CH3C(N)N adsorbed on the Co (0001) facet; rev-vdW-DF2; net Bader charge on the adsorbate: -1.20 e; work function change on adsorption (one adsorbate per 0.85 nm²): -0.63 eV; highest harmonic wavenumber of the adsorbate: 3044 cm-1
Pt2Al3 intermetallic (space group P-3m1, no. 164), r2SCAN structure; r2SCAN+SOC + Boltzmann transport with a constant mean free path (remark: not checked against measurements); transverse orbital magnetoresistance Δρ/ρ (averaged over three axes, with field times mean free path at 100 T nm): 0.35 %; transverse orbital magnetoresistance Δρ/ρ (averaged over three axes, with field times mean free path at 1000 T nm): 14 %; longitudinal orbital magnetoresistance Δρ/ρ (averaged over three axes, with field times mean free path at 100 T nm): 0.12 %; longitudinal orbital magnetoresistance Δρ/ρ (averaged over three axes, with field times mean free path at 1000 T nm): 3.7 %
antipolar Pbca ZrO2 co-doped with 12.5% Al and 6.25% Ti on the cation sublattice and charge-compensated by 3.12% vacancies on the O sublattice, stress-free, one quasi-random Zr26Al4Ti2O62 cell; r2SCAN+rVV10; effective coordination number of Al: 5.1; mean bond length of Al: 1.903 Å; effective coordination number of Zr: 6.7; mean bond length of Zr: 2.141 Å; effective coordination number of Ti: 5.1; mean bond length of Ti: 1.951 Å
amorphous In-Zn oxide (In:Zn = 1:1), In atom (neighbours O at 2.08, 2.12, 2.12, 2.13 and 2.25 Å; nearest metal In at 3.20 Å; 4.37 Å from the defect) at an O vacancy (charge +1; the missing O was bonded to 3 In; nearest metals In at 2.2 Å, In at 2.2 Å, In at 2.4 Å, Zn at 3.2 Å and Zn at 3.4 Å); HSE06 on r2SCAN geometries (remark: a learned potential made the glass; it may ionize in a larger cell; this form is never the stable one in HSE06); net s spin on the atom (in its PAW sphere): 0.004 electrons; net p spin on the atom (in its PAW sphere): 0.002 electrons; net d spin on the atom (in its PAW sphere): 0.001 electrons
gaseous PbF⁻, anion of: lead monofluoride; ωB97M-V//ωB97X-D3(BJ); ground-state spin multiplicity: 3
gaseous CFI2⁺, singlet, cation of: fluorodiiodomethyl radical; ωB97X-D3(BJ); C-F distance: 1.278 Å; C-I distance (center to ligand): 1.997 Å; F-C-I angle: 117 degrees; I-C-I angle: 125 degrees
Bi-doped polar orthorhombic HfO2 (Pca2₁) with Bi on 6.25% of cation sites and charge-compensating vacancies on 1.56% of O sites, stress-free, one quasi-random Hf30Bi2O63 cell, uniform polarization reversal with oxygen crossing the cation planes, through Pbcm; r2SCAN (remark: the same calculation in r2SCAN+rVV10 missed its lab check; real films switch at far lower fields); intrinsic coercive field from the path's steepest slope (forward): 19.6 MV/cm; intrinsic coercive field from the path's steepest slope (backward): 17.4 MV/cm
α-cristobalite SiO2(101) with 4.9 single Si-OH groups per nm², etch step (*NH)2(*O)SiF + HF(g) + H2O(g) → (*NH)(*O)SiF2···*NH2 + H2O(g) (HF adding across the Si-N back bond, with H2O as the proton's relay; NH in place of two of the site's O neighbours), 1.63 nm² cell; ωB97M-V//r2SCAN+rVV10 with a CCSD(T) cluster correction (remark: r2SCAN+rVV10 missed its lab check on barriers); activation barrier (from the adsorbed state): 1.03 eV; transition-state energy (relative to the separated reactants): -0.07 eV; reverse barrier (from the adsorbed products): 0.72 eV
reactant complex of the gas-phase reaction HN(CH3)2 + Si(NH2)(OSiH3)3 → NH3 + Si(OSiH3)3(N(CH3)2), singlet; second reactant: a molecular model of an amino group on oxide; surface modeled: silicon oxynitride; PBE0-D3(BJ)//ωB97X-D3(BJ) (remark: not checked against measurements); enthalpy at 298 K relative to the separated reactants: -26.1 kJ/mol
BN (space group F-43m, no. 216), H_{N} center; DD-RSH-CAM; distance from the H atom to its nearest neighbour, N (charge -2): 1.03 Å; displacement of the H atom from the lattice site (charge -2): 1.94 Å
SiO2 on 4H-SiC(0001) and (000-1), O atom (bonded to 1 H at 0.98 Å and 2 Si at 1.76 Å; 4.2 Å from the defect's centre; 4.3 Å into the amorphous SiO2 from the interface at the Si face (0001) of 4H-SiC) at an O vacancy (charge +2; 3.8 Å into the amorphous SiO2 from the interface at the C face (000-1) of 4H-SiC) in a stack; HSE06 ΔSCF (remark: atoms' shifts narrowly missed their lab check; one small model of the interface; atoms move off their sites; not converged with the cell's size); core-level O 1s binding-energy shift (relative to the same atom without the defect): 4.36 eV
gas-phase dissociation CH2CHO⁺ (rearranged) → CHCHO⁺ (rearranged) + H, parent molecule: vinoxy radical; ωB97M-V//ωB97X-D3(BJ) (remark: not checked against measurements); dissociation energy at 0 K: 1.99 eV